Simulation summary

Compound & Space group & System & Functional & Minimum W–W distance at maximum stress among atoms that are neighbors in the unstrained crystal [Å] & max. W-W interatomic distance at max. stress (zero-strain neighbor list) [Å] \\
\hline
W & Pm-3n, no. 223 & A15-type structure, fully relaxed shear deformation in the (011)[100] system & r2SCAN & 2.56 & 3.06 \\